Q: What does Tersoff (force field) give for ordered Ge₀.₁₂₅Si₀.₈₇₅ in Cm, no. 8 (at 1.5 GPa)?
A: The lowest q = 0 optical phonon frequency ν_opt (minus sign if imaginary) is 142.6 1/cm.

Task: estimate the LDA result for ordered Cd₀.₅Hg₀.₅Se in P4̄m2, no. 115.
Answer: lowest q = 0 optical phonon frequency ν_opt (minus sign if imaginary) 24.01 1/cm

Task: estimate the SevenNet-0 (machine-learned potential) result for Rh1 W1 in P6̄m2, no. 187.
Answer: lowest q = 0 optical phonon frequency ν_opt (minus sign if imaginary) 86.72 1/cm

Task: estimate the SevenNet-l3i5 (machine-learned potential) result for Lu1 O4 Ta1 in P4̄m2, no. 115.
Answer: lowest q = 0 optical phonon frequency ν_opt (minus sign if imaginary) -158.3 1/cm

Q: What does PBEsol give for rock-salt InSb in Fm-3m (+0.5% biaxial strain in the (001) plane)?
A: The lowest q = 0 optical phonon frequency ν_opt (minus sign if imaginary) is 101.9 1/cm.

Q: What does PET-OMat-S (machine-learned potential) give for ordered Ge₀.₂₅Si₀.₇₅ in P3m1, no. 156 (+2% biaxial strain in the (10-10) plane)?
A: The lowest q = 0 optical phonon frequency ν_opt (minus sign if imaginary) is 94.93 1/cm.

Q: What does PET-OMat-S (machine-learned potential) give for Li2 Sc1 in I4/mmm, no. 139 (on the lattice of ScAg2)?
A: The lowest q = 0 optical phonon frequency ν_opt (minus sign if imaginary) is 266.2 1/cm.

Task: estimate the PET-MAD-S 1.6 (machine-learned potential) result for ordered Ti₀.₅Zr₀.₅WSi₂ in Pmm2, no. 25 (remark: doubtful: it relaxed to a cell whose proportions differ from the given one's by over 8%).
Answer: lowest q = 0 optical phonon frequency ν_opt (minus sign if imaginary) 77.65 1/cm

Task: estimate the PET-MAD-S 1.6 (machine-learned potential) result for a two-dimensional crystal of Re1 S1 Se1.
Answer: lowest q = 0 optical phonon frequency ν_opt (minus sign if imaginary) 184.9 1/cm

Q: What does PBE give for Ga1 N1 (+2.4% biaxial strain in the (10-10) plane)?
A: The lowest q = 0 optical phonon frequency ν_opt (minus sign if imaginary) is 135.6 1/cm.

Q: What does GFN1-xTB (tight binding) give for ordered W₀.₂₅Mo₀.₇₅S₂ in Pmm2, no. 25 (remark: doubtful: it relaxed to a cell whose proportions differ from the given one's by over 8%)?
A: The lowest q = 0 optical phonon frequency ν_opt (minus sign if imaginary) is 21.96 1/cm.

Q: What does PBE give for cubic Li₃Bi?
A: The lowest q = 0 optical phonon frequency ν_opt (minus sign if imaginary) is 160.0 1/cm.

Task: estimate the PBE+D3(BJ) result for In2 N1 Sb1 in P4̄m2, no. 115.
Answer: lowest q = 0 optical phonon frequency ν_opt (minus sign if imaginary) 49.50 1/cm

Q: What does PBE give for Rb1 S2 Y1 in R3̄m, no. 166 (+2% biaxial strain in the (11-20) plane)?
A: The lowest q = 0 optical phonon frequency ν_opt (minus sign if imaginary) is 63.66 1/cm.

Task: estimate the PET-OMat-S (machine-learned potential) result for Hf1 Mo2 Si2 in I4/mmm, no. 139.
Answer: lowest q = 0 optical phonon frequency ν_opt (minus sign if imaginary) 86.36 1/cm

Q: What does PET-OMAD-S (machine-learned potential) give for Ge1 N2 Zn1 in R3m, no. 160?
A: The lowest q = 0 optical phonon frequency ν_opt (minus sign if imaginary) is 120.0 1/cm.

Q: What does LDA give for O2 Si1 in P3₁21, no. 152?
A: The lowest q = 0 optical phonon frequency ν_opt (minus sign if imaginary) is 128.8 1/cm, the average ε∞ is 2.530, the direction-averaged n(0) is 1.591 and the signed birefringence (nε − nω) is 0.009.
Experimentally, it has an electronic permittivity of 2.4 (α-quartz), a refractive index of 1.553 (quartz, at 589.3 nm, 293 K) and a size of the birefringence of 0.009 (quartz, approximate value).

Task: estimate the revPBE+D3(BJ) result for In1 Te1 in P6₃/mmc, no. 194.
Answer: lowest q = 0 optical phonon frequency ν_opt (minus sign if imaginary) 20.98 1/cm

Task: estimate the PET-OMat-S (machine-learned potential) result for MgMnF4 in Cmmm.
Answer: lowest q = 0 optical phonon frequency ν_opt (minus sign if imaginary) 40.79 1/cm

Q: What does PBEsol give for LiCuHBr in P3m1?
A: The lowest q = 0 optical phonon frequency ν_opt (minus sign if imaginary) is -131.0 1/cm and the average ε∞ is 7.368.

Task: estimate the rVV10 result for Pt1 Te4 W1 in P2/m, no. 10.
Answer: lowest q = 0 optical phonon frequency ν_opt (minus sign if imaginary) 48.19 1/cm

Task: estimate the PBEsol result for ordered Cd₀.₅Zn₀.₅Te in P4̄m2, no. 115.
Answer: lowest q = 0 optical phonon frequency ν_opt (minus sign if imaginary) 42.19 1/cm

Task: estimate the PET-MAD-S 1.6+D3(BJ) (machine-learned potential) result for ordered Ga₀.₂₅Al₀.₇₅N in P3m1, no. 156 (+0.8% uniaxial strain along [0001]).
Answer: lowest q = 0 optical phonon frequency ν_opt (minus sign if imaginary) 135.2 1/cm

Q: What does PBEsol give for fluorite-type CoSi₂ (-2.25% biaxial strain in the (111) plane)?
A: The lowest q = 0 optical phonon frequency ν_opt (minus sign if imaginary) is 345.3 1/cm.

Task: estimate the GFN1-xTB (tight binding) result for ordered AlAs₀.₇₅Sb₀.₂₅ in Pmm2, no. 25 (-0.8% biaxial strain in the (100) plane).
Answer: lowest q = 0 optical phonon frequency ν_opt (minus sign if imaginary) -32.90 1/cm

Task: estimate the r²SCAN result for ordered Si₀.₅Ge₀.₂₅Sn₀.₂₅ in P3m1, no. 156.
Answer: lowest q = 0 optical phonon frequency ν_opt (minus sign if imaginary) 63.21 1/cm

Task: estimate the MACE-MPA-0 (machine-learned potential) result for hexagonal La₂O₃ in P3̄m1, no. 164 (+2% uniaxial strain along [11-20]).
Answer: lowest q = 0 optical phonon frequency ν_opt (minus sign if imaginary) 90.09 1/cm

Task: estimate the PBEsol result for ordered Mg₀.₅Zn₀.₅O in P3m1, no. 156 (+3% biaxial strain in the (0001) plane).
Answer: lowest q = 0 optical phonon frequency ν_opt (minus sign if imaginary) 146.5 1/cm, average ε∞ 3.902 and direction-averaged n(0) 1.976

Q: What does Tersoff (force field) give for Ge5 Si1 in Imm2, no. 44 (+0.5% biaxial strain in the (001) plane)?
A: The lowest q = 0 optical phonon frequency ν_opt (minus sign if imaginary) is 133.3 1/cm.

Q: What does SevenNet-0 (machine-learned potential) give for Au5 Hg1 O6 Sb1 in P3̄1c, no. 163?
A: The lowest q = 0 optical phonon frequency ν_opt (minus sign if imaginary) is -29.25 1/cm.

Task: estimate the SevenNet-0 (machine-learned potential) result for Si4 Ta1 V1 in C2/m, no. 12.
Answer: lowest q = 0 optical phonon frequency ν_opt (minus sign if imaginary) 120.8 1/cm

Task: estimate the PET-OMAD-S (machine-learned potential) result for Ge2 Si1 in P3̄m1, no. 164.
Answer: lowest q = 0 optical phonon frequency ν_opt (minus sign if imaginary) 59.25 1/cm